{"compound": "niobium disulfide", "system": "P_S defect in a sheet, 1 in 24", "method": "r²SCAN", "remark": "doubtful", "electron work function [eV]": 5.50}
{"compound": "orthorhombic CuSc3(001) surface", "space_group": "Pnma, no. 62", "system": "9.0 Å film", "method": "r²SCAN", "electron work function [eV]": 3.80}
{"compound": "cubic RhNaF6(001) surface", "space_group": "Fm-3m, no. 225", "system": "12.5 Å film", "method": "DFT-LDA", "electron work function [eV]": 7.97}
{"compound": "Ga2La3Ge4", "system": "(001) surface slab, about 8 Å thick (on the ordered crystal's own axes)", "method": "GAM", "electron work function [eV]": 3.72}
{"compound": "orthorhombic Ni3La2(110) surface", "space_group": "Cmce, no. 64", "system": "8.8 Å film", "method": "r²SCAN", "electron work function [eV]": 2.95}
{"compound": "monoclinic Pt3Ge2Si2(001) surface", "space_group": "C2/m, no. 12", "system": "10.0 Å film", "method": "HSE", "remark": "doubtful", "electron work function [eV]": 4.59}
{"compound": "tetragonal Co2Ti3(110) surface", "space_group": "P4/mmm, no. 123", "system": "6.2 Å film", "method": "r2SCAN+rVV10", "remark": "doubtful", "electron work function [eV]": 4.16}
{"compound": "Nb4AuAlC2", "space_group": "P-6m2", "system": "(11-20) surface, 6.2 Å film", "method": "r²SCAN", "remark": "doubtful: the cells may differ in a second way, such as a distortion that only some of them made, so their differences needn't come from the stated change", "electron work function [eV]": 3.56}
{"compound": "hexagonal Ag3Pt2Sc3(10-10) surface", "space_group": "P-62m, no. 189", "system": "18.8 Å film", "method": "HSE", "electron work function [eV]": 3.63}
{"compound": "orthorhombic GaInAuCa(110) surface", "space_group": "Cmc21, no. 36", "system": "4.2 Å film", "method": "r²SCAN", "electron work function [eV]": 3.02}
{"compound": "hexagonal SrKSb(10-10) surface", "space_group": "P63/mmc, no. 194", "system": "5.0 Å film", "method": "GGA-PBEsol", "electron work function [eV]": 3.21}
{"compound": "monoclinic SnRhY2(100) surface", "space_group": "P21/m, no. 11", "system": "11.6 Å film", "method": "TASK", "electron work function [eV]": 3.44}
{"compound": "tetragonal Ni2PtFe(100) surface", "space_group": "I4/mmm, no. 139", "system": "5.5 Å film", "method": "r²SCAN", "electron work function [eV]": 4.79}
{"compound": "monoclinic NiRu4Si5(100) surface", "space_group": "C2/m, no. 12", "system": "5.9 Å film", "method": "DFT-LDA", "electron work function [eV]": 4.95}
{"compound": "monoclinic CoZr2Ge(100) surface", "space_group": "P21/m, no. 11", "system": "10.1 Å film", "method": "GGA-PBEsol", "electron work function [eV]": 3.41}
{"compound": "tetragonal CuHfSc2(110) surface", "space_group": "P4/mmm, no. 123", "system": "4.4 Å film", "method": "DFT-LDA", "electron work function [eV]": 2.85}
{"compound": "ZnPt2Rh", "system": "(100) surface slab, about 8 Å thick ({110} on the underlying tetragonal axes)", "method": "GGA-PBEsol", "electron work function [eV]": 5.19}
{"compound": "monoclinic Ru2Cr(100) surface", "space_group": "C2/m, no. 12", "system": "4.6 Å film", "method": "v2-sregTM", "electron work function [eV]": 4.44}
{"compound": "tetragonal Zn4AuPt3(110) surface", "space_group": "P4/mmm, no. 123", "system": "8.1 Å film", "method": "WC", "electron work function [eV]": 4.46}
{"compound": "TaPt", "space_group": "Cmcm", "system": "(110) surface, 10.8 Å film", "method": "r²SCAN", "electron work function [eV]": 4.26}
{"compound": "RhTiAs", "system": "(110) surface slab, about 8 Å thick (on the ordered crystal's own axes), with Sb for the outermost As", "method": "WC", "electron work function [eV]": 4.07}
{"compound": "Mg3Zn3Ga2", "space_group": "Cmcm", "system": "(010) surface, 10.2 Å film", "method": "N12", "electron work function [eV]": 3.46}
{"compound": "monoclinic TaHfSe2Te2", "space_group": "Cm, no. 8", "system": "2D sheet, 2 layers", "method": "HSE06+D3(BJ)", "remark": "doubtful", "electron work function [eV]": 4.51}
{"compound": "Li2RuSnO6", "space_group": "Pnn2", "system": "(100) surface, 9.8 Å film", "method": "GGA-PBEsol", "remark": "doubtful", "electron work function [eV]": 6.08}
{"compound": "monoclinic Pt5Rh2Mo2(001) surface", "space_group": "C2/m, no. 12", "system": "15.6 Å film", "method": "TASK", "electron work function [eV]": 4.67}
{"compound": "hexagonal Zn3Mg4(0001) surface", "space_group": "P63/m, no. 176", "system": "9.2 Å film", "method": "optB88-vdW", "electron work function [eV]": 3.38}
{"compound": "Y3Ir", "space_group": "Pnma", "system": "(100) surface, 3.6 Å film", "method": "TM", "electron work function [eV]": 2.98}
{"compound": "TiIrCuAl", "space_group": "F-43m", "system": "(110) surface, 6.4 Å film", "method": "GGA-PBEsol", "electron work function [eV]": 4.38}
{"compound": "tetragonal GaHfSc2(110) surface", "space_group": "P4/mmm, no. 123", "system": "4.5 Å film", "method": "GGA-PBEsol", "electron work function [eV]": 3.69}
{"compound": "ordered Hf0.5Ti0.5S2", "system": "Nb_Hf defect in a sheet, 1 in 6", "method": "mBEEF", "remark": "doubtful", "electron work function [eV]": 5.77}
{"compound": "TiTaMnIr", "system": "(110) film, about 9 Å thick, with Pd for the outermost Ir", "method": "GGA-PBEsol", "electron work function [eV]": 4.51}
{"compound": "orthorhombic La2Sb(001) surface", "space_group": "Pnma, no. 62", "system": "10.5 Å film", "method": "r²SCAN", "electron work function [eV]": 2.66}